Formula, Symmetry, System, Functional, Remark, Electron effective mass [m0], experiment
Li6SbBi, R-3m, -0.5% biaxial strain in the (0001) plane, SCAN, -, 0.34, -
Rb2SnBrClI4, I4mm, on the lattice of Cs2SnBrClI4, r²SCAN+D3(BJ), -, 0.31, -
Ge7Si3, R3m, -, PBE, -, 0.04, -
GeSi3O8, Immm, -, rev-vdW-DF2, -, 0.44, -
RbAgO, #139, -0.5% biaxial strain parallel to (100), WC, -, 0.51, -
Li2VNbO6, R3, on the lattice of Li2TaNbO6, PBEsol, doubtful, 1.96, -
monoclinic WO3, #14, -, LDA, -, 0.40, "electron mass 0.9 m_e (298 K, approximate value)"
VCl2, C2/m, "-3% biaxial strain in the (001) plane, other dimensions held", PBE+D3(BJ), doubtful, 1.55, -
ordered GeS0.125Se0.875, #6, +3% biaxial strain parallel to (001), LAK, -, 0.28, -
HfZrS2Se2, #156, -1.2% biaxial strain parallel to (0001), GLLB-SC, -, 0.51, -
Cs2Ge2Br3I3, #8, -, PBE+D3(BJ), -, 0.11, -
GeO2, #182, -, PBE, -, 0.46, -